First-principles data

| compound | space group | case | method | result |
|---|---|---|---|---|
| cubic FeScSrBaO6 | F-43m, cubic | - | TM | cell volume per atom 12 Å³ per atom |
| Pd4Te3SeBr8 | Cm | - | HSE06+D3(BJ) | calculated Eg^dir 1.328 eV |
| orthorhombic Pd5Re | Cmmm, orthorhombic | under biaxial strain of +2.4% in the (001) plane, other dimensions fixed | PET-OMat-S (machine-learned potential) | ΔE vs. the undeformed cell 20.71 meV/atom; mean biaxial stress (tension positive) 8.538 GPa |
| tetragonal Rh2YGeP | I4mm, tetragonal | - | DFT-r2SCAN | ΔEf -1.1 eV per atom |
| tetragonal ZrAuP2 | P4/nmm, tetragonal | - | AM05 | cell volume per atom 16 Å³ per atom |
| triclinic Al5Ni3IrRu | P-1, triclinic | P-1 ordered phase, 67% dissimilar pairs | PET-OMat-S (machine-learned potential) | S-wave velocity of the polycrystalline material 2.897 km s⁻¹; ΘD (elastic) 402.5 K |
| Mg2Sc2S3Te2 | P-3m1 | - | HSE06+D3 | crystallographic density Dx 3.465 g/cm^3; nearest-neighbor distance averaged over all atoms 2.549 angstrom; lattice constant a 4.013 angstrom; cell length c 16.84 angstrom; Sc-site bond distance averaged over the first neighbor shell 2.347 angstrom |
| trigonal ZrSrTeO6 | P312, trigonal | - | DFT-PBEsol | c13 51.49 GPa; c33 91.27 GPa; c44 38.00 GPa; Poisson's ratio νH in the Hill approximation 0.302; isotropic aggregate VP 5.431 km s⁻¹; S-wave velocity of the polycrystalline material 2.893 km s⁻¹ |
| rhombohedral Cu6Pt | R-3, rhombohedral | - | WC | near-Fermi-level density of states (DOS, window half-width ≈ 0.2 eV) 0.313 states/eV per atom |
| rhombohedral Zn6S5Te | R3, rhombohedral | - | WC | ΔEf -0.7 eV per atom |
| orthorhombic C2H3N | Cmc21, orthorhombic | under 3 GPa | HSE06+D3 | lattice constant a 5.578 angstrom; cell length b 4.950 angstrom; cell length c 7.319 angstrom; crystallographic density Dx 1.349 g/cm^3; nearest-neighbor distance averaged over all atoms 1.110 angstrom |
| tetragonal ScAuTe2 | I-42d, tetragonal | - | DFT-PBEsol | electron effective mass 0.64 m₀ |